DFT results

PET-OMat-S (machine-learned potential) run on rhombohedral Ga2 Ru1 Sc4 Zn1 in R-3m, #166, (10-10) surface plane, film 6.7 angstroms in thickness finished: specific surface energy = 1.40 J/m²
PET-OMAD-S (machine-learned potential) run on orthorhombic Ba3 Sr1 in Cmcm, #63, (001) surface plane, film 13.7 angstroms in thickness finished: specific surface energy = 0.23 J/m²